gas-phase ligand exchange between Pt(CH<sub>2</sub>CHCH<sub>2</sub>)<sub>2</sub> and GeH<sub>4</sub> to form PtH(CH<sub>2</sub>CHCH<sub>2</sub>) and GeH<sub>3</sub>CH<sub>2</sub>CHCH<sub>2</sub>; ωB97M-V//ωB97X-D3(BJ) (remark: not checked against measurements); reaction enthalpy at 298 K: 118.3 kJ/mol; Gibbs energy of reaction at 100 °C and 1 bar: 92.2 kJ/mol; Gibbs energy of reaction at 200 °C and 1 bar: 85.4 kJ/mol; Gibbs energy of reaction at 300 °C and 1 bar: 78.7 kJ/mol; Gibbs energy of reaction at 400 °C and 1 bar: 71.9 kJ/mol
protolysis reaction RhCl3(g) + HN(CH3)2(g) → Rh(N(CH3)2)Cl2(g) + HCl(g); r2SCAN-D4//ωB97X-D3(BJ) (remark: the same calculation in ωB97M-V missed its lab check on transition metals' reaction enthalpies; a ground state's spin is unsure); reaction enthalpy at 298 K: -63.5 kJ/mol